formula  symmetry  system  functional  remark  result  observed
Cd2 Cl7 Li3  Cmc2₁  -  DFT (r2SCAN)  -  Li–Cl nearest-neighbor distance 2.41 Å; Cd–Cl nearest-neighbor distance 2.57 Å  -
CrNi5  Cmmm  -  DFT (r2SCAN)  metallic, and in good metals electrons carry most of the heat  B/G ratio 1.90; longitudinal speed of sound 6.15 km s⁻¹; transverse speed of sound 3.42 km s⁻¹; average sound velocity 3.81 km s⁻¹; characteristic Debye temperature Θ 513 K; κ_ph,min 1.5 W/m·K  -
Br6 Cr1 Sc1  P3̄1c  -  r²SCAN+U+rVV10  -  principal component of the electric field gradient at the scandium site 0.38 ×10²¹ V/m²; asymmetry parameter η of the Sc EFG tensor 0.00; magnitude of the Sc quadrupole coupling constant 2.03 MHz; Sc NQR frequency ν_NQR (highest line) 0.436 MHz; principal component of the electric field gradient at the chromium site -0.21 ×10²¹ V/m²; asymmetry parameter η of the Cr EFG tensor 0.00  -
Sr2Zn3Ge  Pmm2  -  DFT (r2SCAN)  -  g(E_F) 0.48 per eV per atom  -
Ca2 O6 Ti1 V1  P2₁/c  -  r²SCAN+U  -  300 K effective density of valence-band states N_V 3.8e+20 cm^-3; valence-band separation E_v1 − E_v2 within the VBM spin channel 0.00 eV; energy separation between the spin-up and spin-down valence-band maxima 1.56 eV  -
Ca2 K2 Np1 O6  C2/m  -  hybrid DFT (HSE06)  -  calculated smallest direct gap 4.33 eV  -
La1 Ru1 Sc1  P4/nmm  -  DFT (r2SCAN)  -  formation energy -0.4 eV per atom  -
Mn6CoRh  P4/mmm  -  r²SCAN + SOC  -  magnetic anisotropy energy density 1.21 MJ/m³; magnetic anisotropy energy (MAE) 0.12 meV per magnetic atom; μ₀H_a 3.5 T; magnetic hardness parameter √(K/(μ₀M_s²)) 1.42; theoretical (BH)_max 151 kJ/m³; total spin magnetisation (μ₀M_spin) 0.87 T  -
Mg5 Y2  Ibam  -  DFT (r2SCAN)  -  reflection dip wavelength λ_dip 390 nm; reflectance R(λ_dip) 48 %  -
Mg7 Sn4 Sr3  C2/m  -  DFT (r2SCAN)  -  bulk modulus 40 GPa  -
C₉H₁₃NO₄  Cc  -  r²SCAN+rVV10  -  H–O nearest-neighbor distance 1.00 Å; H–N nearest-neighbor distance 1.02 Å; C–H nearest-neighbor distance 1.08 Å; C–O nearest-neighbor distance 1.27 Å; minimum C–C interatomic distance 1.38 Å  -
Ag1 O3 Se1  P2₁/m  -  r²SCAN+rVV10  -  plasma frequency 3.06 eV; rms electron group velocity at E_F 3.83 ×10⁵ m/s; ρλ 24.1 ×10⁻¹⁶ Ω m²; ω_p,min 0.38 eV; maximum plasma frequency 5.20 eV; figure of merit ρλ along the optimal transport axis 8.47 ×10⁻¹⁶ Ω m²  -
Mg2Pt3Sb  R-3m  121Sb Mössbauer spectrum  DFT (r2SCAN)  -  chemical isomer shift of antimony with respect to InSb 2.73 mm/s; quadrupole coupling eQV_zz at the Sb site 2.32 mm/s; principal component of the electric field gradient at the antimony site -5.29 ×10²¹ V/m²; asymmetry parameter η of the Sb EFG tensor 0.00  -
SrAg2Sb2  P4/nmm  -  r²SCAN+rVV10  -  bulk modulus 62 GPa  -
Bi1 Mg3 Rh1  Pmma  -  DFT (r2SCAN)  -  calculated fundamental gap including spin–orbit effects 0.00 eV  -
K3 O6 Rh1 Y2  C2/m  -  DFT (r2SCAN)  -  energy above hull (E_hull) 60 meV per atom; cohesive energy 5.15 eV per atom; crystallographic density D_x 4.63 g/cc  -
Cs1 Mo2 O8 Rh1  P3̄m1  -  DFT (r2SCAN)  -  in-plane electron effective mass m*_ab 2.0 m0  -
Ac3WO7  Cmcm  -  r²SCAN+U shifted to the HSE06 gap  -  RI (long-wavelength limit) 2.15; optical permittivity ε_opt 4.61; refractive index at 589 nm 2.21; Δn (long-wavelength limit) 0.033; birefringence at a wavelength of 589 nm 0.040; optical absorption edge at 1 μm⁻¹ (direct transitions only) 1.78 eV  -
B4 Ir3 La2 Rh3  P2/m  -  DFT (r2SCAN)  -  resistivity–mean free path product along the worst axis 26.1 ×10⁻¹⁶ Ω m²  -
Ni1 O6 Ti1 Tl2  C2/m  -  r²SCAN+U  -  electron effective mass 0.36 m0  -
Sc5 Si3  P6₃/mcm  -  DFT (r2SCAN)  -  ε_2^inter(3 eV) 12; ε_2^inter(5 eV) 8.4  -
Rh1 Si2 Y2  P4/mbm  -  DFT (r2SCAN)  -  L* value 74; a* (CIELAB colour) -1; b* -2; chroma C* 2  -
La1 Mg6 Sn6  Immm  -  DFT (r2SCAN)  -  L* value 84; a* (CIELAB colour) 0.00; b* 0.00; chroma C* 0.00  -
Cu2 In2 Mg1  Pmmn  -  DFT (r2SCAN)  -  ε_2^inter(3 eV) 14; ε_2^inter(5 eV) 3.9  -
Ba3Zr2O7  I4/mmm  -  hybrid DFT (HSE06)  -  calculated smallest direct gap 4.85 eV; calculated fundamental gap including spin–orbit effects 4.69 eV  -
Cl6 K1 Mg1 Rh1  P312  -  r²SCAN+rVV10  -  elastic constant C11 52.6 GPa; elastic constant C12 21.5 GPa; elastic constant C13 16.2 GPa; elastic constant C33 23.4 GPa; elastic constant C44 10.8 GPa; elastic constant C15 4.8 GPa  -
YNi2Rh3  P6/mmm  -  DFT (r2SCAN)  -  principal component of the electric field gradient at the rhodium site 1.58 ×10²¹ V/m²; asymmetry parameter η of the Rh EFG tensor 0.67  -
Ag5 Mg6 Ni1  Immm  -  DFT (r2SCAN)  -  g(E_F) 0.33 per eV per atom  -
Mn5 O8  C2/m  -  r²SCAN+U  -  Mn–O nearest-neighbor distance 1.87 Å  -
In8 Sn2 Zn1  C2/m  -  DFT (r2SCAN)  elastically unstable  elastic constant C46 -0.7 GPa  -
Cr3 H6 K1 O14 S2  R3̄m  -  hybrid DFT (HSE06)  -  magnitude of the largest Cr magnetic moment within atomic spheres 2.46 Bohr magnetons  ordered moment = 1.1 μB (jarosite, for Cr)
Y2Ir4CuP3  P-4m2  -  DFT (r2SCAN)  -  Ir–P nearest-neighbor distance 2.24 Å; Ir–Cu nearest-neighbor distance 2.41 Å; Y–Ir nearest-neighbor distance 3.05 Å  -